DFT results

We ran r2SCAN on N at an interstitial site (N_i) in Ti2SiC (P6_3/mmc, #194) and found that its effective volume of one added nitrogen atom is 5.7 Å^3 and its Δμ_tot of the cell upon incorporation of a single N atom is 0.00 μ_B.
We ran r2SCAN on N at an interstitial site (N_i) in Mg3Si2 (P4/mbm, #127) and found that its effective volume of one added nitrogen atom is 5.7 Å^3 and its Δμ_tot of the cell upon incorporation of a single N atom is 0.00 μ_B.